## CuCsGeSe₃ [P4cc, no. 103]
mBJ results
computed mBJ band gap indirectness (E_dir − E_g): 0.00 eV